DFT-PBE gives Al2LuYO6 (space group No. 121) (cell parameters taken from LaLuAl2O6) a mean NN distance of 1.999 angstrom and an avg. NN distance at the Y site (12 neighbors) of 2.674 angstrom.